Simulation summary

compound  case  theory  Bader charge of Hf (ground state) [e]  Bader charge of Hf (with the core hole, counting its charge) [e]
hydroxylated (-111) face of monoclinic-phase HfO2 bearing 2.3 terminal and 2.3 bridging OH groups per square nanometer  surface Hf atom (bonded to 6 O, and to N of the adsorbate; 1.8 Å below the adsorbate-free surface's top heavy atom) beside intact adsorbed NH3, θ = 0.76 nm⁻²  r2SCAN on r2SCAN+rVV10 geometries  2.65  2.79